Calculated properties

Crystal	Symmetry	Case	Theory	Remark	⁹¹Zr Fermi contact term A$_{iso}$ [MHz]
baddeleyite (ZrO$_{2}$)	-	point defect F$_{\mathrm{O}}$, charge 0, spin 1/2, on the O site with 3 Zr at a mean 2.09 Å, about C1 symmetry, nucleus: Zr with 7 O at 2.03 to 2.29 Å, 3.95 Å from the atom with the most spin	PBEsol on HSE06 geometries	hardly checked against measurements for such a metal; much of the isotropic part may be the PAW potential's error; the isotropic part is numerically unsure by about 3 MHz; the orbital term is left out, and may be large; the isotropic part lacks core polarization	6.90
monoclinic HfZrO$_{4}$	Pc	O$_{\mathrm{i}}$–O$_{\mathrm{i}}$ pair, polar orthorhombic phase, Hf and Zr in alternate (001) planes, charge -1, spin 1/2, about C1 symmetry, nucleus: Zr with 9 O at 2.04 to 2.82 Å, 2.1 Å from the atom with the most spin	DD-PBE0 on HSE06 geometries	this charge is never the stable one; the isotropic part is numerically unsure by about 3 MHz; the isotropic part lacks core polarization	14.4